r2SCAN + spin-orbit coupling predicts that mobile holes (h⁺) in GaAgLa2S5 [Cmc21, No. 36] (remark: The undoped crystal's own electrons and holes change the coefficient by 10 μV/K or more up to 10¹⁸ per cm³ at 900 K, and the second set's often at heavier doping and lower temperature too. Those values hang on the gap, and on giving electrons and holes the same relaxation time. r2SCAN usually makes a gap too narrow. HSE06 gives these bands a gap of 2.11 eV) has a 900 K Seebeck coefficient when doped to 1e+18 carriers per cubic centimeter of 796 μV K⁻¹, a 900 K Seebeck coefficient when doped to 1e+19 carriers per cubic centimeter of 633 μV K⁻¹, a 900 K Seebeck coefficient when doped to 1e+20 carriers per cubic centimeter of 435 μV K⁻¹ and a 900 K Seebeck coefficient when doped to 1e+21 carriers per cubic centimeter of 239 μV K⁻¹.

r2SCAN + spin-orbit coupling gives mobile holes (h⁺) in Sm4N2S3 [C2/m, No. 12] a 900 K Seebeck coefficient when doped to 1e+18 carriers per cubic centimeter of 671 μV K⁻¹, a 900 K Seebeck coefficient when doped to 1e+19 carriers per cubic centimeter of 474 μV K⁻¹, a 900 K Seebeck coefficient when doped to 1e+20 carriers per cubic centimeter of 279 μV K⁻¹ and a 900 K Seebeck coefficient when doped to 1e+21 carriers per cubic centimeter of 112 μV K⁻¹.

HSE06 + spin-orbit coupling gives electrons in the conduction band of PdSrP2O7 [Imma, No. 74] (remark: The electrons are so heavy that they may hop rather than move in bands, which the calculation assumes) a 900 K Seebeck coefficient when doped to 1e+18 carriers per cubic centimeter of -764 μV K⁻¹, a 900 K Seebeck coefficient when doped to 1e+19 carriers per cubic centimeter of -566 μV K⁻¹, a 900 K Seebeck coefficient when doped to 1e+20 carriers per cubic centimeter of -367 μV K⁻¹ and a 900 K Seebeck coefficient when doped to 1e+21 carriers per cubic centimeter of -165 μV K⁻¹.

HSE06 + spin-orbit coupling predicts that mobile holes (h⁺) in BeZnS2 [Pna21, No. 33] has a 900 K Seebeck coefficient when doped to 1e+18 carriers per cubic centimeter of 711 μV K⁻¹, a 900 K Seebeck coefficient when doped to 1e+19 carriers per cubic centimeter of 513 μV K⁻¹, a 900 K Seebeck coefficient when doped to 1e+20 carriers per cubic centimeter of 319 μV K⁻¹ and a 900 K Seebeck coefficient when doped to 1e+21 carriers per cubic centimeter of 146 μV K⁻¹.

r2SCAN + spin-orbit coupling gives mobile holes (h⁺) in zinc gallate [Imma, No. 74] a 900 K Seebeck coefficient when doped to 1e+18 carriers per cubic centimeter of 822 μV K⁻¹, a 900 K Seebeck coefficient when doped to 1e+19 carriers per cubic centimeter of 624 μV K⁻¹, a 900 K Seebeck coefficient when doped to 1e+20 carriers per cubic centimeter of 426 μV K⁻¹ and a 900 K Seebeck coefficient when doped to 1e+21 carriers per cubic centimeter of 228 μV K⁻¹.

r2SCAN + spin-orbit coupling predicts that electrons in orthorhombic CaCl2 [Pnnm] has a 900 K Seebeck coefficient when doped to 1e+18 carriers per cubic centimeter of -696 μV K⁻¹, a 900 K Seebeck coefficient when doped to 1e+19 carriers per cubic centimeter of -499 μV K⁻¹, a 900 K Seebeck coefficient when doped to 1e+20 carriers per cubic centimeter of -310 μV K⁻¹ and a 900 K Seebeck coefficient when doped to 1e+21 carriers per cubic centimeter of -165 μV K⁻¹.

HSE06 + spin-orbit coupling gives holes in MgZn2As2 [P-3m1] a 900 K Seebeck coefficient when doped to 1e+18 carriers per cubic centimeter of -192 μV K⁻¹, a 900 K Seebeck coefficient when doped to 1e+19 carriers per cubic centimeter of 304 μV K⁻¹, a 900 K Seebeck coefficient when doped to 1e+20 carriers per cubic centimeter of 246 μV K⁻¹ and a 900 K Seebeck coefficient when doped to 1e+21 carriers per cubic centimeter of 106 μV K⁻¹.

r2SCAN + spin-orbit coupling predicts that mobile holes (h⁺) in magnesium heptaboride [Imma, No. 74] has a 900 K Seebeck coefficient when doped to 1e+18 carriers per cubic centimeter of 748 μV K⁻¹, a 900 K Seebeck coefficient when doped to 1e+19 carriers per cubic centimeter of 550 μV K⁻¹, a 900 K Seebeck coefficient when doped to 1e+20 carriers per cubic centimeter of 353 μV K⁻¹ and a 900 K Seebeck coefficient when doped to 1e+21 carriers per cubic centimeter of 164 μV K⁻¹.

HSE06 + spin-orbit coupling predicts that electrons in the conduction band of barium nitridoborate [P212121, No. 19] has a 900 K Seebeck coefficient when doped to 1e+18 carriers per cubic centimeter of -660 μV K⁻¹, a 900 K Seebeck coefficient when doped to 1e+19 carriers per cubic centimeter of -461 μV K⁻¹, a 900 K Seebeck coefficient when doped to 1e+20 carriers per cubic centimeter of -264 μV K⁻¹ and a 900 K Seebeck coefficient when doped to 1e+21 carriers per cubic centimeter of -89 μV K⁻¹.

HSE06 + spin-orbit coupling gives electrons in the conduction band of W2Se3S [P-6m2, No. 187] a 900 K Seebeck coefficient when doped to 1e+18 carriers per cubic centimeter of -338 μV K⁻¹, a 900 K Seebeck coefficient when doped to 1e+19 carriers per cubic centimeter of -327 μV K⁻¹ and a 900 K Seebeck coefficient when doped to 1e+20 carriers per cubic centimeter of -139 μV K⁻¹.

r2SCAN + spin-orbit coupling gives mobile holes (h⁺) in L12 SnPd3 [Pm-3m, No. 221] (remark: The undoped crystal's own electrons and holes change the coefficient by 10 μV/K or more up to 10²¹ per cm³ at 300 K, up to 10²¹ at 600 K and up to 10²¹ at 900 K, and the second set's often at heavier doping and lower temperature too. Those values hang on the overlap, and on giving electrons and holes the same relaxation time) a 900 K Seebeck coefficient when doped to 1e+18 carriers per cubic centimeter of 61 μV K⁻¹, a 900 K Seebeck coefficient when doped to 1e+19 carriers per cubic centimeter of 61 μV K⁻¹, a 900 K Seebeck coefficient when doped to 1e+20 carriers per cubic centimeter of 64 μV K⁻¹ and a 900 K Seebeck coefficient when doped to 1e+21 carriers per cubic centimeter of 75 μV K⁻¹.

r2SCAN + spin-orbit coupling gives mobile holes (h⁺) in germanium(II) oxide [Pca21, No. 29] a 900 K Seebeck coefficient when doped to 1e+18 carriers per cubic centimeter of 641 μV K⁻¹, a 900 K Seebeck coefficient when doped to 1e+19 carriers per cubic centimeter of 443 μV K⁻¹, a 900 K Seebeck coefficient when doped to 1e+20 carriers per cubic centimeter of 248 μV K⁻¹ and a 900 K Seebeck coefficient when doped to 1e+21 carriers per cubic centimeter of 86 μV K⁻¹.

HSE06 + spin-orbit coupling predicts that holes in CsSn2Cl5 [I4/mcm] has a 900 K Seebeck coefficient when doped to 1e+18 carriers per cubic centimeter of 784 μV K⁻¹, a 900 K Seebeck coefficient when doped to 1e+19 carriers per cubic centimeter of 585 μV K⁻¹, a 900 K Seebeck coefficient when doped to 1e+20 carriers per cubic centimeter of 387 μV K⁻¹ and a 900 K Seebeck coefficient when doped to 1e+21 carriers per cubic centimeter of 187 μV K⁻¹.

r2SCAN + spin-orbit coupling predicts that mobile holes (h⁺) in AuBS2 [C2/c, No. 15] has a 900 K Seebeck coefficient when doped to 1e+18 carriers per cubic centimeter of 662 μV K⁻¹, a 900 K Seebeck coefficient when doped to 1e+19 carriers per cubic centimeter of 465 μV K⁻¹, a 900 K Seebeck coefficient when doped to 1e+20 carriers per cubic centimeter of 270 μV K⁻¹ and a 900 K Seebeck coefficient when doped to 1e+21 carriers per cubic centimeter of 97 μV K⁻¹.

HSE06 + spin-orbit coupling predicts that mobile holes (h⁺) in beta-tungsten diphosphide has a 900 K Seebeck coefficient when doped to 1e+18 carriers per cubic centimeter of 1 μV K⁻¹, a 900 K Seebeck coefficient when doped to 1e+19 carriers per cubic centimeter of 1 μV K⁻¹, a 900 K Seebeck coefficient when doped to 1e+20 carriers per cubic centimeter of 2 μV K⁻¹ and a 900 K Seebeck coefficient when doped to 1e+21 carriers per cubic centimeter of 11 μV K⁻¹.

HSE06 + spin-orbit coupling predicts that electrons in AgSb(SO4)2 [R-3] has a 900 K Seebeck coefficient when doped to 1e+18 carriers per cubic centimeter of -628 μV K⁻¹, a 900 K Seebeck coefficient when doped to 1e+19 carriers per cubic centimeter of -431 μV K⁻¹, a 900 K Seebeck coefficient when doped to 1e+20 carriers per cubic centimeter of -241 μV K⁻¹ and a 900 K Seebeck coefficient when doped to 1e+21 carriers per cubic centimeter of -88 μV K⁻¹.

r2SCAN + spin-orbit coupling gives holes in La2Si3O9 [P63/m] a 900 K Seebeck coefficient when doped to 1e+18 carriers per cubic centimeter of 792 μV K⁻¹, a 900 K Seebeck coefficient when doped to 1e+19 carriers per cubic centimeter of 593 μV K⁻¹, a 900 K Seebeck coefficient when doped to 1e+20 carriers per cubic centimeter of 395 μV K⁻¹ and a 900 K Seebeck coefficient when doped to 1e+21 carriers per cubic centimeter of 195 μV K⁻¹.

r2SCAN + spin-orbit coupling gives mobile holes (h⁺) in In2Ba3O6 [I4/mmm, No. 139] a 900 K Seebeck coefficient when doped to 1e+18 carriers per cubic centimeter of 728 μV K⁻¹, a 900 K Seebeck coefficient when doped to 1e+19 carriers per cubic centimeter of 533 μV K⁻¹, a 900 K Seebeck coefficient when doped to 1e+20 carriers per cubic centimeter of 337 μV K⁻¹ and a 900 K Seebeck coefficient when doped to 1e+21 carriers per cubic centimeter of 167 μV K⁻¹.

r2SCAN + spin-orbit coupling predicts that mobile holes (h⁺) in SmRbO2 [R-3m, No. 166] has a 900 K Seebeck coefficient when doped to 1e+18 carriers per cubic centimeter of 916 μV K⁻¹, a 900 K Seebeck coefficient when doped to 1e+19 carriers per cubic centimeter of 718 μV K⁻¹, a 900 K Seebeck coefficient when doped to 1e+20 carriers per cubic centimeter of 519 μV K⁻¹ and a 900 K Seebeck coefficient when doped to 1e+21 carriers per cubic centimeter of 322 μV K⁻¹.

HSE06 + spin-orbit coupling predicts that holes in Pb2O3 [R-3] has a 900 K Seebeck coefficient when doped to 1e+18 carriers per cubic centimeter of 761 μV K⁻¹, a 900 K Seebeck coefficient when doped to 1e+19 carriers per cubic centimeter of 563 μV K⁻¹, a 900 K Seebeck coefficient when doped to 1e+20 carriers per cubic centimeter of 364 μV K⁻¹ and a 900 K Seebeck coefficient when doped to 1e+21 carriers per cubic centimeter of 166 μV K⁻¹.

r2SCAN + spin-orbit coupling gives electrons in Ag2HgSiSe4 [I-42m] (remark: The undoped crystal's own electrons and holes change the coefficient by 10 μV/K or more up to 10¹⁸ per cm³ at 600 K and up to 10¹⁹ at 900 K, and the second set's often at heavier doping and lower temperature too. Those values hang on the gap, and on giving electrons and holes the same relaxation time. r2SCAN usually makes a gap too narrow. HSE06 gives these bands a gap of 0.94 eV) a 900 K Seebeck coefficient when doped to 1e+18 carriers per cubic centimeter of -149 μV K⁻¹, a 900 K Seebeck coefficient when doped to 1e+19 carriers per cubic centimeter of -158 μV K⁻¹ and a 900 K Seebeck coefficient when doped to 1e+20 carriers per cubic centimeter of -99 μV K⁻¹.

r2SCAN + spin-orbit coupling predicts that electrons in the conduction band of copper germanium sulfide [Imm2, No. 44] (remark: The undoped crystal's own electrons and holes change the coefficient by 10 μV/K or more up to 10¹⁹ per cm³ at 300 K, up to 10²⁰ at 600 K and up to 10²⁰ at 900 K, and the second set's often at heavier doping and lower temperature too. Those values hang on the overlap, and on giving electrons and holes the same relaxation time. r2SCAN can close a real gap. HSE06 gives these bands a gap of 0.65 eV) has a 900 K Seebeck coefficient when doped to 1e+18 carriers per cubic centimeter of -51 μV K⁻¹, a 900 K Seebeck coefficient when doped to 1e+19 carriers per cubic centimeter of -54 μV K⁻¹, a 900 K Seebeck coefficient when doped to 1e+20 carriers per cubic centimeter of -84 μV K⁻¹ and a 900 K Seebeck coefficient when doped to 1e+21 carriers per cubic centimeter of -82 μV K⁻¹.

r2SCAN + spin-orbit coupling gives electrons in the conduction band of Ta3LaSr3O12 [R3m, No. 160] a 900 K Seebeck coefficient when doped to 1e+18 carriers per cubic centimeter of -751 μV K⁻¹, a 900 K Seebeck coefficient when doped to 1e+19 carriers per cubic centimeter of -553 μV K⁻¹, a 900 K Seebeck coefficient when doped to 1e+20 carriers per cubic centimeter of -356 μV K⁻¹ and a 900 K Seebeck coefficient when doped to 1e+21 carriers per cubic centimeter of -170 μV K⁻¹.

HSE06 + spin-orbit coupling predicts that electrons in BiO2 [C2/c] has a 900 K Seebeck coefficient when doped to 1e+18 carriers per cubic centimeter of -663 μV K⁻¹, a 900 K Seebeck coefficient when doped to 1e+19 carriers per cubic centimeter of -465 μV K⁻¹, a 900 K Seebeck coefficient when doped to 1e+20 carriers per cubic centimeter of -270 μV K⁻¹ and a 900 K Seebeck coefficient when doped to 1e+21 carriers per cubic centimeter of -97 μV K⁻¹.

r2SCAN + spin-orbit coupling predicts that electrons in the conduction band of RbVO8I2 [P-1, No. 2] (remark: The electrons are so heavy that they may hop rather than move in bands, which the calculation assumes) has a 900 K Seebeck coefficient when doped to 1e+18 carriers per cubic centimeter of -777 μV K⁻¹, a 900 K Seebeck coefficient when doped to 1e+19 carriers per cubic centimeter of -578 μV K⁻¹, a 900 K Seebeck coefficient when doped to 1e+20 carriers per cubic centimeter of -380 μV K⁻¹ and a 900 K Seebeck coefficient when doped to 1e+21 carriers per cubic centimeter of -178 μV K⁻¹.

r2SCAN + spin-orbit coupling gives electrons in the conduction band of PbAgEr [P-62m, No. 189] (remark: The undoped crystal's own electrons and holes change the coefficient by 10 μV/K or more up to 10²⁰ per cm³ at 300 K, up to 10²¹ at 600 K and up to 10²¹ at 900 K, and the second set's often at heavier doping and lower temperature too. Those values hang on the overlap, and on giving electrons and holes the same relaxation time. r2SCAN can close a real gap. In the DFT code and without spin-orbit coupling, HSE06 gives these bands no gap) a 900 K Seebeck coefficient when doped to 1e+18 carriers per cubic centimeter of -4 μV K⁻¹, a 900 K Seebeck coefficient when doped to 1e+19 carriers per cubic centimeter of -4 μV K⁻¹, a 900 K Seebeck coefficient when doped to 1e+20 carriers per cubic centimeter of -9 μV K⁻¹ and a 900 K Seebeck coefficient when doped to 1e+21 carriers per cubic centimeter of -27 μV K⁻¹.

r2SCAN + spin-orbit coupling predicts that electrons in the conduction band of ZnHgSe2 [P-4m2, No. 115] (remark: The undoped crystal's own electrons and holes change the coefficient by 10 μV/K or more up to 10¹⁸ per cm³ at 600 K and up to 10¹⁸ at 900 K, and the second set's often at heavier doping and lower temperature too. Those values hang on the gap, and on giving electrons and holes the same relaxation time. r2SCAN usually makes a gap too narrow. HSE06 gives these bands a gap of 0.79 eV) has a 900 K Seebeck coefficient when doped to 1e+18 carriers per cubic centimeter of -171 μV K⁻¹ and a 900 K Seebeck coefficient when doped to 1e+19 carriers per cubic centimeter of -127 μV K⁻¹.

r2SCAN + spin-orbit coupling gives holes in Ba3(AsO4)2 [R-3m] a 900 K Seebeck coefficient when doped to 1e+18 carriers per cubic centimeter of 848 μV K⁻¹, a 900 K Seebeck coefficient when doped to 1e+19 carriers per cubic centimeter of 650 μV K⁻¹, a 900 K Seebeck coefficient when doped to 1e+20 carriers per cubic centimeter of 452 μV K⁻¹ and a 900 K Seebeck coefficient when doped to 1e+21 carriers per cubic centimeter of 255 μV K⁻¹.

r2SCAN + spin-orbit coupling gives mobile holes (h⁺) in auric oxide [Fdd2, No. 43] (remark: The undoped crystal's own electrons and holes change the coefficient by 10 μV/K or more up to 10¹⁸ per cm³ at 900 K, and the second set's often at heavier doping and lower temperature too. Those values hang on the gap, and on giving electrons and holes the same relaxation time. r2SCAN usually makes a gap too narrow. HSE06 gives these bands a gap of 2.47 eV) a 900 K Seebeck coefficient when doped to 1e+18 carriers per cubic centimeter of 482 μV K⁻¹, a 900 K Seebeck coefficient when doped to 1e+19 carriers per cubic centimeter of 615 μV K⁻¹, a 900 K Seebeck coefficient when doped to 1e+20 carriers per cubic centimeter of 421 μV K⁻¹ and a 900 K Seebeck coefficient when doped to 1e+21 carriers per cubic centimeter of 225 μV K⁻¹.

HSE06 + spin-orbit coupling gives electrons in C8H8BF2LiN2O4 [P21/m] (remark: The electrons are so heavy that they may hop rather than move in bands, which the calculation assumes) a 900 K Seebeck coefficient when doped to 1e+18 carriers per cubic centimeter of -768 μV K⁻¹, a 900 K Seebeck coefficient when doped to 1e+19 carriers per cubic centimeter of -569 μV K⁻¹, a 900 K Seebeck coefficient when doped to 1e+20 carriers per cubic centimeter of -370 μV K⁻¹ and a 900 K Seebeck coefficient when doped to 1e+21 carriers per cubic centimeter of -161 μV K⁻¹.

HSE06 + spin-orbit coupling predicts that electrons in the conduction band of MgY2F8 [C2/m, No. 12] has a 900 K Seebeck coefficient when doped to 1e+18 carriers per cubic centimeter of -601 μV K⁻¹, a 900 K Seebeck coefficient when doped to 1e+19 carriers per cubic centimeter of -404 μV K⁻¹, a 900 K Seebeck coefficient when doped to 1e+20 carriers per cubic centimeter of -220 μV K⁻¹ and a 900 K Seebeck coefficient when doped to 1e+21 carriers per cubic centimeter of -108 μV K⁻¹.

r2SCAN + spin-orbit coupling gives holes in YSiTe3 [P-31m] (remark: The undoped crystal's own electrons and holes change the coefficient by 10 μV/K or more up to 10¹⁸ per cm³ at 900 K, and the second set's often at heavier doping and lower temperature too. Those values hang on the gap, and on giving electrons and holes the same relaxation time. r2SCAN usually makes a gap too narrow. HSE06 gives these bands a gap of 1.21 eV) a 900 K Seebeck coefficient when doped to 1e+18 carriers per cubic centimeter of 312 μV K⁻¹, a 900 K Seebeck coefficient when doped to 1e+19 carriers per cubic centimeter of 470 μV K⁻¹, a 900 K Seebeck coefficient when doped to 1e+20 carriers per cubic centimeter of 284 μV K⁻¹ and a 900 K Seebeck coefficient when doped to 1e+21 carriers per cubic centimeter of 113 μV K⁻¹.